Calculated properties

Q: What does DFT (PBEsol) give for TiN(001)/m-HfO2(010)/TiN(001) stack with an interstitial N (2.1 Å from the electrode's outer plane at interface 1, 9.4×10¹³ per cm²) (remark: one site in one model; the defect moves or rebonds away from this site; includes a wider rearrangement of the stack; only its sign was checked against measurements)?
A: The electron barrier shift (positive for an increase in effective work function) is 0.47 eV.

Q: What does HSE06 hybrid DFT give for N_i in the Mo(110)-electrode/amorphous Al2O3/Mo(110)-electrode stack with 6.2 nm⁻² of excess O (1.3 Å from the electrode's outer plane at interface 1, 8.9×10¹³ per cm²) (remark: one site in one model; the defect moves or rebonds away from this site; only its sign was checked against measurements)?
A: The electron barrier shift (positive for an increase in effective work function) is 0.38 eV.

Q: What does DFT (PBEsol) give for interstitial N in a stack of orthorhombic Hf0.5Zr0.5O2 between TiN(111) electrodes with 5.6 more O per nm² (1.5 Å from the electrode's outer plane at interface 1, 6.3×10¹³ per cm²) (remark: one site in one model; the defect moves or rebonds away from this site; the oxide holds a little charge at the Fermi level; only its sign was checked against measurements)?
A: The electron barrier shift (positive for an increase in effective work function) is 0.08 eV.

Q: What does DFT (PBEsol) give for interstitial oxygen in a stack of amorphous ZrO2 sandwiched between TiN(001) electrodes with 5.2 more O atoms per nm² (1.7 Å from the electrode's outer plane at interface 2, 8.6×10¹³ per cm²) (remark: one site in one model; includes a wider rearrangement of the stack; only its sign was checked against measurements)?
A: The electron barrier shift (positive for an increase in effective work function) is 0.19 eV.

Q: What does DFT (PBEsol) give for the O site occupied by Cl in a stack of amorphous HfO2 between two TaN(001) contacts with an extra 4.8 O per nm² (2.0 Å from the electrode's outer plane at interface 1, at a site bonded to 2 Hf + 1 Ta, 8.0×10¹³ per cm²) (remark: one site in one model; includes a wider rearrangement of the stack; only its sign was checked against measurements)?
A: The electron barrier shift (positive for an increase in effective work function) is -0.17 eV.

Task: estimate the DFT (PBEsol) result for interstitial H in a stack of orthorhombic Hf0.5Zr0.5O2 between W(001) electrodes with 6.0 more O per nm² (3.1 Å inside the electrode from interface 2, 7.5×10¹³ per cm²) (remark: one site in one model; only its sign was checked against measurements).
Answer: electron barrier shift (positive for an increase in effective work function) 0.00 eV

Q: What does HSE06 hybrid DFT give for Cl on O's site in a stack of amorphous HfO2 and amorphous SiO2 between TiN(001) electrodes with 1.7 more O per nm² (2.4 Å from the electrode's outer plane at interface 1 (with the amorphous HfO2), at a site bonded to 2 Hf + 1 Ti, 8.6×10¹³ per cm²) (remark: one site in one model; includes a wider rearrangement of the stack; only its sign was checked against measurements)?
A: The electron barrier shift (positive for an increase in effective work function) is -0.29 eV.

Q: What does r2SCAN meta-GGA give for O_i in an m-HfO2(010) stack with W(110) electrodes on both sides (1.6 Å from the electrode's outer plane at interface 2, 9.4×10¹³ per cm²) (remark: one site in one model; only its sign was checked against measurements)?
A: The electron barrier shift (positive for an increase in effective work function) is 0.06 eV.